First-principles data

* (-1 7 -6)/(-2 3 -1) asymmetric tilt boundary of fcc copper with a 33.3° rotation around the common [111] axis: DFT (r2SCAN) (remark: not checked against measurements) grain boundary energy (γgb) 1.02 J m-2
* the gas-phase dissociative electron attachment e⁻ + GeMeBr → GeBr + CH3⁻: CCSD(T)//ωB97X-D3(BJ) (remark: not checked against measurements) thermochemical onset at 0 K 2.62 eV
* 2H-aluminium nitride, carbon interstitial defect (C_{i}), charge -2, atom: N with 1 C at 1.54 Å and 3 Al at 1.76 to 1.90 Å, 1.5 Å from the defect: HSE06 ΔSCF on r²SCAN geometries (remark: such values missed their lab check) N 1s core-level binding energy shift from the defect-free crystal -2.24 eV
* amorphous In-Ga-Zn-O (In:Ga:Zn = 2:2:1), O atom (bonded to 2 In and 1 Ga; 3.36 Å from the defect) at interstitial H (charge -1; as H on metal; nearest metals In at 2.0 Å, Ga at 2.1 Å, In at 2.2 Å, Ga at 2.6 Å and Ga at 3.0 Å): LAK on r²SCAN geometries (remark: such values missed their lab check; a learned potential made the glass; usually not the lowest form at this charge) ¹⁷O quadrupolar coupling constant C_Q 4.14 MHz
* 4H-carborundum (P63mc), gallium–vacancy defect pair (GaSi–VC), on a hexagonal Si lattice site and a quasi-cubic C lattice site, total spin moment 0 μB in the +1 charge state and 1 μB in the 0 charge state: hybrid DFT (HSE06) (remark: such values missed their lab check) ΔE_rel at q = +1, initial geometry q = 0 0.51 eV, Huang–Rhys factor on the q = +1 potential energy surface, starting from the q = 0 structure 11, accepting-mode phonon energy ħΩ for charge state +1, along the +1/0 configuration coordinate 42 meV, ΔE_rel at q = 0, initial geometry q = +1 0.46 eV, Huang–Rhys factor on the q = 0 potential energy surface, starting from the q = +1 structure 10, accepting-mode phonon energy ħΩ for charge state 0, along the +1/0 configuration coordinate 41 meV
* tetragonal barium metatitanate (P4mm), molybdenum incorporated on the titanium sublattice (MoTi): r²SCAN with HSE06 band edges + a polaron self-interaction correction (remark: the perfect host is probably unstable at 0 K; such peaks were too low in GaN) PL band maximum ħω_max for radiative capture of a VBM hole in charge state +1 1.59 eV
* vacancy on an N site in a TaN(001)/a-Al2O3/TaN(001) stack enriched by 4.8 O atoms per square nanometre, 4.4 Å into the electrode, measured from interface 1, bonded to 6×Ta, 8.0×10¹³/cm²: DFT (r2SCAN) (remark: one site in one model; only its sign was checked against measurements) shift of the metal/oxide barrier for electrons (positive toward higher effective work function) 0.13 eV
* regular near-interface Si–Si bond in SiO2/Si(110) model 2, 1.8 Å deep in the Si from interface 2, site with 1 O and 3 Si bonds: HISS (remark: one site in one model; shallow levels aren't counted) thermodynamically stable charge state across the entire band gap of Si 0.00 e